crystal	symmetry	system	theory	remark	result
bare α-quartz SiO2(0001), closed by siloxane bridges	-	band of the rock of CH3 bonded to C (mixed with the C-C stretch of CH3 bonded to C; N-C stretch of CH2 bonded to C and N; the 3rd highest in wavenumber of 4 such; 3 modes per cell) at the reacting site after the step Hf(NEtMe)4 → Hf(NEtMe)3* + NEtMe*, 1.4 nm² cell	r2SCAN+rVV10	such values missed their lab check in r2SCAN+rVV10; the product may have lower forms	mean harmonic wavenumber weighted by IR intensity 885 cm-1; ω_harm (D in place of H) 737 cm-1
beta-Si3N4	P63/m	Ti on Si's site next to interstitial H, charge +1, C1 symmetry, local vibrational mode: the 3rd highest of 4, a bend or wag of H across its bond to N	PBEsol at r2SCAN's lattice	-	harmonic wavenumber 1189 cm-1
diamond cubic Si	Fd-3m	N on Si's site, charge -1, C3v symmetry, local vibrational mode: the only one, 2-fold degenerate	r2SCAN	-	harmonic wavenumber 683 cm-1; ω_harm (64-site cell, 1 k-point) 679 cm-1; localised-mode wavenumber in the harmonic approximation for ¹⁵N rather than ¹⁴N on the defect's N site 665 cm-1
α-Al2O3	R-3c	C on Al's site next to Hf on Al's site, charge +2, C3 symmetry, local vibrational mode: the 2nd highest of 2, mostly of atoms other than the defect's C	r2SCAN	its lab check passed, but had no case like this	harmonic wavenumber 1048 cm-1